Calculated properties

BaCu2O2 (space group I41/amd) was studied in r²SCAN, where its high-frequency dielectric constant ε∞ (r2SCAN) equals 5.54.
Within r2SCAN+rVV10, ScPtZn (space group Cmcm) is found to have a ρ of 10.00 g/cc, a decomposition energy (negative if stable) of -64 meV per atom, a cohesive energy Ec of 5.00 eV/atom and a D(EF) of 0.44 per eV per atom.
Within r²SCAN, a (01-12) slab of NbW4 (space group R-3m) is found to have a surface energy γ of 3.63 J m⁻².
BaZnO2 (space group Cmcm) was studied in the study of doping limits (r2SCAN, against HSE06's band edges), where its n-type doping limit below the CBM equals 0.43 eV and its p-type doping limit above the VBM equals 0.32 eV.
La4Ga6O15 (space group Ima2) was studied in r²SCAN, where its high-frequency dielectric constant ε∞ (r2SCAN) equals 3.85.
K3Nb6SBr17 (space group C2/c) was studied in r2SCAN+rVV10, where its ρ equals 4.63 g/cc, its decomposition energy (negative if stable) equals 2 meV per atom and its cohesive energy Ec equals 3.98 eV/atom.
Within r²SCAN, neutral v_O in Ba2Ir3O9 (space group I23) (O-rich growth conditions) is found to have an E_f of 2.95 eV.
ThIrGa (space group P-62m) was studied in r²SCAN, where its elongation of the equilibrium crystal shape equals 1.06, its Wulff shape flatness equals 1, its Wulff area fraction of the main facet family equals 43.7 %, its mean specific surface energy of the Wulff polyhedron equals 1.42 J m⁻², its E_form (5 nm NP) equals -0.757 eV/atom and its sphericity of the Wulff shape equals 0.96.